{"formula": "BiKMg2Se", "sg": "P2_1/c, #14", "case": "donors: 10, acceptors: 10, bias: 0.3", "xc": "HSE06 with spin-orbit coupling", "calculated excess of its least direct gap over that gap [eV]": 0.00, "density-of-states mass of the n side's electrons [mₑ]": 0.18}